1. LuSc15In32O72 in P3: HSE calculated band gap with spin-orbit coupling 3.98 eV
2. tantalum nickel boride Ta4NiB in P4/mcc, (332)-oriented surface, spin polarisation off: r²SCAN surface energy 3.06 J/m2
3. CaY2Se4 in P2/m: r²SCAN density 4.46 g/cm³, energy above competing phases 14 meV/atom, cohesive energy 5.15 eV/atom; vs lab value: CaY2Se4 (Yb3Se4 type): density 4.47 g/cm³ (X-ray)
4. lanthanum bismuth oxide LaBiO3 in R3c: r²SCAN+rVV10 net moment 0.00 μB/atom
5. Rh-Ga compound RhGa3 in P42/mnm, (101)-oriented surface: r²SCAN surface energy 1.03 J/m2
6. CrO in P42/mmc: r²SCAN density 4.90 g/cm³, cohesive energy 5.11 eV/atom
7. Mn3CoSi4 in R3: r²SCAN energy of the cheapest swap of two unlike atoms -0.20 eV
8. lanthanum yttrium copper oxide La7YCu16O32 in C2, (100)-oriented surface: r²SCAN ionization energy 4.68 eV